Calculated properties

TiO2 (titanium oxide) (P4_2/mnm), rutile-type, [001] uniaxial tension, all other stress components relaxed; r2SCAN (remark: past the first instability in r2SCAN); dilatation at 15% applied strain in tension: 4.7 %; dilatation at 17.5% applied strain in tension: 5.8 %; dilatation at 20% applied strain in tension: 6.9 %; dilatation at 22.5% applied strain in tension: 8.1 %; dilatation at 25% applied strain in tension: 9.3 %; dilatation at 27.5% applied strain in tension: 10.6 %
CuI (F-43m), in tension along [100], other stresses relaxed; r2SCAN; dilatation at 1% applied strain in tension: 0.2 %; dilatation at 2.5% applied strain in tension: 0.5 %; dilatation at 5% applied strain in tension: 1.0 %; dilatation at 7.5% applied strain in tension: 1.5 %; dilatation at 10% applied strain in tension: 2.1 %; dilatation at 12.5% applied strain in tension: 2.8 %
InP (F-43m), ordered alloy with Y on 1 of 8 In sites, neutral In7YP8 cell of symmetry F-43m, in tension along [111], other stresses relaxed; r2SCAN; dilatation at 15% applied strain in tension: 8.7 %; dilatation at 15.8% applied strain in tension: 9.4 %; dilatation at 16.2% applied strain in tension: 9.8 %; dilatation at 16.9% applied strain in tension: 10.3 %; dilatation at 17.5% applied strain in tension: 11.0 %
BAs (F-43m), [100] tensile test at a constant confining pressure of 8 GPa, other stresses relaxed, stress and strain measured from the hydrostatically compressed state; r2SCAN; dilatation at 15% applied strain in tension: 10.4 %; dilatation at 17.5% applied strain in tension: 12.6 %; dilatation at 20% applied strain in tension: 14.8 %; dilatation at 22.5% applied strain in tension: 17.0 %; dilatation at 25% applied strain in tension: 19.4 %; dilatation at 27.5% applied strain in tension: 21.6 %